Mo1 Si2 (I4/mmm), unsupported Ø 0.46 nm nanowire with [100] axial orientation, made, wire stoichiometry Mo$_2$Si$_2$, 4 atoms in the 1D unit cell, temperature 300 K, axial current flow by PBEsol + non-self-consistent spin-orbit coupling on rescaled r²SCAN geometries (remark: not checked against measurements; functionals differ widely on its moments) → ballistic conductance G$_b$ 3.01 G₀, ballistic conductance per unit cross-sectional area 1.41 ×10¹⁵ S/m², specific ballistic conductance (G/A) divided by its bulk value 12.0, (σ/τ)/(σ/τ)_bulk at equal constant τ 13.9